Computed values

Crystal & System & Theory & Remark & Result \\
\hline
the gas-phase reaction Ge(SiCl3)Cl3 → GeCl3 + SiCl3 & - & ωB97M-V//PBE0-D3(BJ) & - & BDE at 298 K 282.5 kJ mol⁻¹; ΔG_rxn at 298 K and 1 bar 226 kJ mol⁻¹; ΔG_rxn at 500 K and 1 bar 185 kJ mol⁻¹; ΔG_rxn at 700 K and 1 bar 144 kJ mol⁻¹ \\
*AlH3Cl → *AlH2Cl + *H on the Al/Ir-terminated IrAl(110) facet & - & optB88-vdW//rev-vdW-DF2 & the same calculation in rev-vdW-DF2 missed its lab check; a bond is so stretched that an adsorbate may be little more than its pieces; the barrier may be too low, as DFT didn't follow the whole path & activation energy from the adsorbed reactant 0.24 eV \\
ZrCp(NMe2)3 adsorbed on Si0.5Ge0.5(100)-(2×1), with one H on each dimer atom & molecular adsorbate, areal density 0.82 nm⁻² & HSE06-D3//r2SCAN+rVV10 & not checked against measurements; one random arrangement of the alloy & adsorption energy (negative if bound) -0.85 eV \\
amorphous SiO2 with 4.1 OH/nm² & reaction SiMe2(nBu)(NMe2) → SiC8H21N(H)* (in which the surface's O-H bond parts, with what it took from the surface in brackets; SiMe2(nBu)(NMe2) = butyl(dimethylamino)dimethylsilane), A = 1.45 nm², P = 10 Pa & transition-state theory on r2SCAN+rVV10 & this method missed its lab check on sticking probabilities; one patch of a glass that a learned potential made; the saddle may be that of another motion; the slab has a lower form & log10 of the prefactor of the reaction from the adsorbed state in s⁻¹ at 250 °C 13.3; log10 of the surface reaction rate constant relative to the adsorbed state, k in s⁻¹, T = 250 °C 9.1 \\
reaction NiOBr⁺(g, rearranged) → NiO⁺(g) + Br(g) & - & ωB97M-V//ωB97X-D3(BJ) & not checked against measurements & fragmentation energy at 0 K 2.21 eV \\
aluminum (111) surface, bare before adsorption, with 7.3 × 10¹⁴ H atoms/cm² adsorbed & 0.83 nm² surface cell & r2SCAN+rVV10 & a rebuilt layer, which a real surface needn't reach & Bader charge averaged over added hydrogen atoms that each bind 2 Al and sit over 0.6 Å below one or more of those -0.85 e; ⟨d(H–Al)⟩ for added H with 2-fold Al coordination and at least one bonded Al more than 0.6 Å above it 1.754 angstrom \\
amorphous Al2O3 with 7.2 OH/nm² & reaction SiMe2(nOct)(NMe2) → SiMe2(nOct)* + NMe2* (SiMe2(nOct)(NMe2) = (dimethylamino)dimethyl(octyl)silane), A = 2.22 nm², P = 10 Pa & transition-state theory on optB88-vdW//r2SCAN+rVV10 & r2SCAN+rVV10 missed its lab check on sticking probabilities; a lower path may exist; crowded by its periodic images; one patch of a glass that a learned potential made; the slab has a lower form; with estimated vibrations & log10 of the surface reaction rate constant relative to the adsorbed state, k in s⁻¹, T = 250 °C -6.5 \\
gaseous W(CO)(PH3) & name: carbonyl(phosphine)tungsten & B2GP-PLYP-D3(BJ)//ωB97X-D3(BJ) & not checked against measurements & vertical ionization potential 6.80 eV; adiabatic IE 6.47 eV; vertical first electron affinity 1.19 eV; adiabatic electron affinity 1.27 eV; VDE of the anion 1.32 eV \\